{"compound": "TiVHf₂N₄", "space_group": "Pmm2, #25", "system": "on the lattice of Hf2ZrTiN4", "method": "mBEEF", "remark": "doubtful", "net magnetic moment [μB per atom]": 0.21}